cubic LaO in F$\bar{4}$3m, #216 | r2SCAN meta-GGA | calculated band gap: 0.0 eV [lab value: LaO (NaCl type, Fm-3m): band gap = 0 eV (metallic, no gap)]